[r2SCAN] intermetallic PtAl2 [Fm-3m, #225], freestanding 3.15-nm-thick (100)-oriented thin film, 21 atomic layers, Al-terminated on both sides, T = 300 K, transport along [011], projected onto atomic spheres: fraction of the ballistic conductance carried by surface states (more than 75% of their weight within 5 Å of the surface) = 4 %